Simulation summary

amorphous HfO2 with 6.7 OH per nm², reaction O-H* + Hf(MeCp)2Me2 → O-Hf(MeCp)2Me* + CH4 (Hf(MeCp)2Me2 = dimethylbis(methylcyclopentadienyl)hafnium) at a full inhibitor layer of acetylacetone (enol) (bound by Hacac + OH* → C5H7O2* + H2O; 3.3 per nm²), 1.19 nm² cell, gas at 10 Pa by transition-state theory on ωB97M-V//r2SCAN+rVV10 (remark: not checked against measurements; from a constrained structure, not a true saddle; one patch of a glass that a learned potential made; with estimated vibrations) -> log10 of the surface reaction rate constant relative to the adsorbed state, k in s⁻¹, T = 250 °C -24.0